AgAlSi₃O₈ in P-1, #2 by DFT-r2SCAN -> shear modulus G 28.5 GPa, elastic modulus (E) 76.5 GPa, ν 0.34, calculated density 3.40 g/cm3, bulk modulus −V(∂P/∂V) 73.9 GPa, universal elastic anisotropy (A_U) 2.4